| Formula | Space group | System | expt. | Theory | Remark | Result |
|---|---|---|---|---|---|---|
| Ru | - | (10-10) surface, film thickness 11.7 Å | - | LDA (VWN) | - | density of states within about 0.2 eV of the Fermi level 1.140 states/eV per atom |
| HfSe$_2$Te$_2$Ti | Pm | - | - | r²SCAN+D3(BJ) | - | volume 26 Å³ per atom |
| GaGeMn | P4/nmm | Ti atom occupying a Mn lattice site ($\mathrm{Ti_{Mn}}$), dopant: Ti, 25% | - | DFT (LDA) | - | density of states within about 0.4 eV of the Fermi level 0.543 states/eV per atom; spin polarisation near the Fermi level 7.15 %; net spin moment of the cell 6.395 μB; largest spin moment on one atom 2.202 μB |
| HfTe$_5$ | - | two-dimensional structure | - | r²SCAN+rVV10 | doubtful: the k-points may have missed a band edge, or a crossing of bands | electron affinity 4.4 eV |
| CeO$_8$Zr$_3$ | Pm-3m | - | - | SevenNet-l3i5 (machine-learned potential) | - | bulk modulus 213 GPa |
| 1T-Se$_2$Sn | P-3m1 | two-dimensional structure, 2-layer | - | DFT (LDA) | - | ionization energy 6.1 eV |
| NiSiV | F-43m | (110) surface, film thickness 3.9 Å | - | DFT-r2SCAN | doubtful: it includes the strain energy of another functional's geometry | surface energy 2.1 J/m² |
| PtS$_4$Sn | P2/m | two-dimensional structure, 2-layer | - | DFT (LDA) | - | electron affinity 5.1 eV |
| Fe$_2$Si | I4/mmm | (001) surface, film thickness 13.2 Å | - | WC | doubtful: it includes the strain energy of another functional's geometry | surface energy 3.0 J/m² |
| Ga2NAs | R3m | (11-20) surface, 3.6 Å film | - | DFT-PBEsol | - | surface energy 0.3 J/m² |
| AlN | - | neutral interstitial H ($\mathrm{H_{i}}$), supercell size: 36 atoms | undoped AlN (wurtzite, P63mc): band gap 6.28 eV (300 K) | HSE06@PBE | - | calculated widest gap near the Fermi level 2.315 eV; calculated gap between filled and empty levels 2.054 eV; net spin moment of the cell 1 μB; largest spin moment on one atom 0.186 μB |
| chalcopyrite As$_2$GeZn | - | Se atom occupying an As lattice site ($\mathrm{Se_{As}}$), +3% biaxial strain in the (001) plane, 1/16 doping | - | r²SCAN+rVV10 | doubtful: it includes the strain energy of another functional's geometry | substitution energy 0.3 eV |